Crystal  System  Functional  Remark  E<sub>TS</sub>(covered) − E<sub>TS</sub>(clean), both relative to the gas phase [eV]
conversion of adsorbed NH<sub>3</sub> to adsorbed NH<sub>2</sub> plus adsorbed hydrogen on Rh(211) covered beforehand by 1.7 hfac per nm²  1.78 nm² cell, hfac: hexafluoroacetylacetonate  r²SCAN+rVV10//rev-vdW-DF2  the same calculation in rev-vdW-DF2 missed its lab check on clean surfaces' barriers; the layer has a lower arrangement that the search missed; the search may have missed a lower arrangement of the layer; the slab's lower magnetic state isn't used; the clean surface's cell may differ in width  -0.11
Ir(CH<sub>2</sub>CHCH<sub>2</sub>)<sub>3</sub>* → Ir(CH<sub>2</sub>CHCH<sub>2</sub>)<sub>2</sub>(CH<sub>2</sub>CHCH)* + H* on Ir(111) precovered with 1.9 CH<sub>2</sub>CHCH<sub>2</sub>/nm²  in-plane cell area 1.61 nm²  r²SCAN+rVV10//rev-vdW-DF2  the same calculation in rev-vdW-DF2 missed its lab check on clean surfaces' barriers; the clean surface was searched harder than the layer; it binds differently on the clean surface  0.93
the reaction HCOOH* → HCO* + OH* on Ru(10-15) precovered with 2.4 Me-amd per nm²  1.69 nm² cell, Me-amd: N,N'-dimethylacetamidinate  r²SCAN+rVV10//rev-vdW-DF2  the same calculation in rev-vdW-DF2 missed its lab check on clean surfaces' barriers; the clean surface's cell may differ in width  0.33
reaction MoOCl<sub>4</sub>* + Al* → MoOCl<sub>3</sub>* + AlCl* on Mo(110) precovered with 14.3 Al per nm²  in-plane cell area 1.12 nm²  r²SCAN+rVV10//rev-vdW-DF2  the same calculation in rev-vdW-DF2 missed its lab check on clean surfaces' barriers; only an estimate, as no saddle converged; the clean surface's value is doubtful  3.04
elementary step SiH<sub>4</sub>(ads) + Br(ads) → SiH<sub>3</sub>(ads) + HBr(ads) on Si-terminated Mo<sub>3</sub>Si(110) at a precoverage of 7.4 Br nm⁻²  in-plane cell area 1.35 nm²  RPBE//rev-vdW-DF2  the barrier may be too high, as the path starts above the reactants' lowest state; the layer rearranges into a higher form than its reference, and a lower one may exist; only an estimate, as no saddle converged; it binds differently on the clean surface  5.18
elementary step SiH<sub>2</sub>Cl<sub>2</sub>* → SiH<sub>2</sub>Cl* + Cl* on NiSi(111) (Ni/Si termination, CH<sub>2</sub>CHCH<sub>2</sub> precoverage 1.7 nm⁻²)  in-plane cell area 1.16 nm²  r²SCAN+rVV10//rev-vdW-DF2  the same calculation in rev-vdW-DF2 missed its lab check on clean surfaces' barriers; the saddle is mainly another motion than the bond's breaking; the clean surface's value is doubtful  -0.29
cleavage of SiH<sub>2</sub>I<sub>2</sub>* into SiHI<sub>2</sub>* + H* on a tetragonal MoSi<sub>2</sub>(112) slab terminated by Si and pre-covered by 4.0 N(CH<sub>3</sub>)<sub>2</sub> per nm²  in-plane cell area 1.24 nm²  r²SCAN+rVV10//rev-vdW-DF2  the same calculation in rev-vdW-DF2 missed its lab check on clean surfaces' barriers; it binds differently on the clean surface  0.89
reaction Ru(C6H6)(chd)* → Ru(cyclo[CH2CHCHCHCHCH])(C6H6)* + H* on Al-terminated RuAl(100) precovered with 6.2 CH3 per nm²  1.61 nm² cell, chd: 1,3-cyclohexadiene  RPBE//rev-vdW-DF2  -  0.21
reaction Co(tmeda)Cl2* → Co(tmeda)Cl* + Cl* on Co/Si-terminated CoSi(100) precovered with 10.2 H per nm²  1.56 nm² cell, tmeda: tetramethylethylenediamine  RPBE//rev-vdW-DF2  the clean surface was searched harder than the layer; it binds differently on the clean surface; the top lies below the separated reactants or products  1.81